Simulation summary

When BaGa2GeSiO8 (No. 15) (no spin) is calculated with DFT-r2SCAN, the shear modulus μ is 29.6 GPa and the Young's modulus is 79 GPa. When Nb3S4 (No. 176) is calculated with r²SCAN+rVV10, the shear modulus μ is 55 GPa and the Young's modulus is 139 GPa. When TlBiO4 (Fdd2) is calculated with DFT-r2SCAN, the shear modulus μ is 40.5 GPa and the Young's modulus is 109 GPa. We ran DFT-r2SCAN on Lu2MoFe3 (No. 194) and found that its shear modulus μ is 33 GPa and its Young's modulus is 90 GPa. We ran r²SCAN+rVV10 on Cs4Cu3AuTe14Se2 (No. 1) and found that its shear modulus μ is 11 GPa and its Young's modulus is 29 GPa. We ran DFT-r2SCAN on Y2PtAs2 (No. 194) and found that its shear modulus μ is 48 GPa and its Young's modulus is 125 GPa. When CsBi2VO6 (No. 2) is calculated with r²SCAN+rVV10, the shear modulus μ is 12 GPa and the Young's modulus is 33 GPa. When Li2Fe2Ru2O9 (No. 165) is calculated with DFT-r2SCAN, the shear modulus μ is 77 GPa and the Young's modulus is 200 GPa. When NiMnAl2O6 (No. 146) is calculated with r²SCAN+U, the shear modulus μ is 136 GPa and the Young's modulus is 342 GPa. When FePO4 (No. 5) is calculated with r²SCAN+U, the shear modulus μ is 28 GPa and the Young's modulus is 73 GPa. When CdIn2SnSb4 (No. 31) is calculated with r²SCAN+rVV10, the shear modulus μ is 21 GPa and the Young's modulus is 54 GPa. We ran DFT-r2SCAN on rutile VO2 (No. 136) and found that its shear modulus μ is 121 GPa and its Young's modulus is 312 GPa.